Computed values

a-HfO2 with OH at 6.7 per nm², then chlorine-substituted (Cl for OH, 6.7 per nm²), recoil ejection of HfCl4 from the surface, one trajectory at a recoil energy of 11.8 eV, collective outward-normal kick to HfCl4 including bridging ligands, 2 Hf-O and 4 Cl-Hf surface bonds, Hf 2.37 Å below the highest atom, 1.19 nm² cell, 0 K; r2SCAN molecular dynamics (remark: a learned potential made the glass); ΔE_pot at 305.03 fs 8.05 eV
bare In0.5Ga0.5As (110) substrate, intact adsorbed pyridine, surface concentration Γ = 0.69 nm⁻²; r2SCAN on r2SCAN+rVV10 geometries (remark: the alloy is an ordered stand-in); ΔE_vac (adsorbate-covered minus adsorbate-free surface) -0.93 eV